α-cristobalite SiO<sub>2</sub>(101) with 4.9 Q3 silanols (single Si-OH) per nm², reaction O-SiH2(NHtBu)* → O-SiH2(NH2)* + Me2C=CH2 (alkene elimination; following O-H* + SiH2(NHtBu)2 → O-SiH2(NHtBu)* + tBuNH2; the grafted Si is bonded to one O of the surface), 1.63 nm² cell / ωB97M-V//r2SCAN+rVV10 (remark: not checked against measurements) / E<sub>a</sub> 2.16 eV / reverse barrier from the adsorbed products 1.59 eV
alpha-pentatantalum trisilicide (I4/mcm, tetragonal) / RPBE//rev-vdW-DF2 / heat of formation -0.6 eV atom⁻¹ [lab value: formation enthalpy -76 kcal/mol, or -0.412 eV/atom (298 K)]